Simulation summary

ZnNiSb2 (No. 164) | vdW-DF-C09 | DOS within ~0.2 eV of EF: 0.402 states/eV per atom | Fermi velocity averaged over the Fermi surface: 6.129 10⁵ m/s
HfCoZn (No. 63), uniaxial ε_[100] = +1.5%, ε⊥ = 0 | WC | DOS within ~0.2 eV of EF: 0.547 states/eV per atom
hexagonal MoP | GW (G0W0@PBE) | DOS within ~0.2 eV of EF: 0.405 states/eV per atom | Fermi velocity averaged over the Fermi surface: 6.263 10⁵ m/s
VPt2Al (No. 225) | HSE06 | DOS within ~0.2 eV of EF: 0.421 states/eV per atom | spin polarization near EF: 15.52 % | largest local magnetic moment (spin contribution): 2.097 μB
Zr3Ti3Zn2Si (No. 189) | HSE06 | DOS within ~0.2 eV of EF: 0.820 states/eV per atom
VMoNbC3 (No. 44) | r2SCAN | DOS within ~0.2 eV of EF: 0.525 states/eV per atom | intraband plasma frequency ωp (isotropic average): 5.833 eV | ρ0λ averaged over transport directions: 7.529 10⁻¹⁶ Ω m²
DyIrSi3 (No. 107), +2% [100] uniaxial strain | PBEsol | DOS within ~0.2 eV of EF: 1.632 states/eV per atom | spin polarization near EF: -84.00 % | largest local magnetic moment (spin contribution): 4.661 μB | total energy per atom referenced to zero strain: 3.486 meV/atom | tension-positive uniaxial stress: 3.244 GPa [expt.: unstrained DyIrSi3 (I4mm): ordered moment 8.7 μB (for Dy, average moment, incommensurate modulated structure, 161Dy Mossbauer)]
Ni2S (No. 63) | r2SCAN | DOS within ~0.2 eV of EF: 0.911 states/eV per atom
1T-PtSe2 (No. 164), +0.5% [11-20] uniaxial strain | LAK | DOS within ~0.2 eV of EF: 0.092 states/eV per atom
C40 VSi2, biaxially strained by +2% in the (11-20) plane | PBEsol | DOS within ~0.2 eV of EF: 0.617 states/eV per atom | total energy per atom referenced to zero strain: 14.36 meV/atom | avg. in-plane stress (+ = tension): 8.758 GPa
La2Pt2Hg (No. 71) | WC | DOS within ~0.2 eV of EF: 0.581 states/eV per atom
Ti5In (P-62m), +1% biaxial strain in the (0001) plane | r2SCAN | DOS within ~0.2 eV of EF: 0.823 states/eV per atom | total energy per atom referenced to zero strain: 2.527 meV/atom | avg. in-plane stress (+ = tension): 2.243 GPa
Zn3InO4 (No. 121) | optB88-vdW | DOS within ~0.2 eV of EF: 0.145 states/eV per atom
Sc5Pd (No. 12) | PBEsol (remark: doubtful: the average over energy may be far from the value at the Fermi level itself, and can even change the other way) | DOS within ~0.2 eV of EF: 1.279 states/eV per atom
CoNiCuAl2 (No. 156), +1.5% shear deformation between [0001] and [1-100] | HISS | DOS within ~0.2 eV of EF: 0.342 states/eV per atom | total energy per atom referenced to zero strain: 0.434 meV/atom | σ_shear: 0.734 GPa
CaMg2Ag2 (No. 139) | r2SCAN | DOS within ~0.2 eV of EF: 0.466 states/eV per atom
TiInSb (No. 129) | PBEsol | DOS within ~0.2 eV of EF: 0.848 states/eV per atom | Hill shear modulus: 39.53 GPa | Young's modulus (Voigt–Reuss–Hill average): 103.3 GPa | C11: 136.5 GPa | C12: 89.68 GPa | C13: 51.11 GPa
YMgRh2Ge2 (No. 164) | r2SCAN | DOS within ~0.2 eV of EF: 0.406 states/eV per atom | intraband plasma frequency ωp (isotropic average): 4.870 eV | ab-plane unscreened plasma frequency: 5.148 eV | c-axis Drude plasma frequency: 4.259 eV | ρ0λ averaged over transport directions: 12.99 10⁻¹⁶ Ω m² | in-plane ρλ product: 11.95 10⁻¹⁶ Ω m²
Nb2Pt (No. 140) | PBEsol | DOS within ~0.2 eV of EF: 0.940 states/eV per atom | Hill shear modulus: 90.45 GPa | Young's modulus (Voigt–Reuss–Hill average): 239.6 GPa | C11: 333.7 GPa | C12: 194.7 GPa | C13: 136.0 GPa
NbVAu2 (No. 123), biaxially strained by +1.5% in the (110) plane | rSCAN | DOS within ~0.2 eV of EF: 1.073 states/eV per atom | Fermi velocity averaged over the Fermi surface: 3.443 10⁵ m/s
Y3PtZn3Si2 (P-62m) | SCAN+rVV10 | DOS within ~0.2 eV of EF: 0.389 states/eV per atom
WMo2Cr (P4/mmm) | PBEsol+SOC | DOS within ~0.2 eV of EF: 0.621 states/eV per atom | Fermi velocity averaged over the Fermi surface: 4.155 10⁵ m/s
Y2HfN3 (No. 164) | rev-vdW-DF2 | DOS within ~0.2 eV of EF: 0.186 states/eV per atom
TaRhNi4 (No. 216), biaxially strained by -1.5% in the (001) plane | r2SCAN | DOS within ~0.2 eV of EF: 1.007 states/eV per atom | total energy per atom referenced to zero strain: 7.752 meV/atom | avg. in-plane stress (+ = tension): -7.160 GPa